Calculated properties

Calculations on Na₂SrMgP₂O₈ (space group #15) with r²SCAN yield a ΔE_f of -2.81 eV/atom.